Calculated properties

reaction H2* → 2 H* on Ni-terminated δ-Ni2Si(100) (axes b < a < c) precovered with 2.9 PF3 per nm², 1.05 nm² of surface per periodic cell; RPBE//rev-vdW-DF2; forward barrier Ea,fwd, referenced to the adsorbed reactant 0.44 eV; reverse barrier referenced to the products adsorbed separately 0.54 eV; apparent activation barrier, referenced to the gas-phase reactant 0.14 eV; transition-state energy relative to that on the clean surface, both referenced to the gas phase 0.04 eV
CoCl2(10-14) with one added CoCl2 unit, reaction Co(NMe2)* + Cl* → CoCl(NMe2)(g) at the added Co atom (originally bonded to 4 Cl), 1.49 nm² cell; HSE06-D3(BJ)//r²SCAN+rVV10 (remark: not checked against measurements); desorption energy of the volatile etch product 1.94 eV